Computed values

orthorhombic beryllium silicon nitride (Pna2$_{1}$), -1% biaxial strain in the (010) plane by DFT (PBEsol) => hole effective mass (harmonic mean over directions) 0.759 m0, total energy per atom referenced to zero strain 2.962 meV/atom, direction-averaged in-plane stress σ$_{ip}$ (positive for tension) -5.540 GPa
In$_{2}$ZnSiO$_{4}$ (C2/m), +3% biaxial strain in the (001) plane by SCAN+rVV10 => density of electronic states g(E) within roughly 0.2 eV on either side of the Fermi level 0.031 states/eV per atom
YPd$_{5}$Al$_{4}$ (P4/mmm), on the lattice of ScPd5Al4 by HSE03 => calculated energy gap 0.00 eV
Ti$_{4}$CoAg (P4/mmm) by EAM (force field) (remark: doubtful: it relaxed to a cell whose proportions differ from the given one's by over 8%) => elastic modulus C$_{44}$ 62.08 GPa, ν$_{H}$ 0.352, v$_{L}$ (polycrystal) 5.090 km s⁻¹, transverse wave speed c$_{T}$ in a polycrystalline solid 2.431 km s⁻¹, Debye temperature Θ$_{D}$ from the average sound velocity 318.8 K
SrCo$_{3}$ (R$\bar{3}$m) by DFT (PBEsol) => enthalpy of formation 0.19 eV per atom
Co$_{4}$Pd$_{3}$Cu (Immm) by PBEsol+DMFT => calculated energy gap 0.00 eV
Ca2PbI6 (P-31m) by PET-OMat-S+D3(BJ) (machine-learned potential) => enthalpy of formation -1.62 eV per atom
Mn$_{4}$Rh$_{4}$CuIr$_{3}$Si$_{4}$ (P$\bar{4}$3m) by DFT (PBEsol) => volume 12.9 A^3/atom